First-principles data

With PBEsol, we obtain for Ta2Mo2CN(11-20) surface (P-3m1) (9.3 Å thick film) a calculated band gap E_g of 0.00 eV.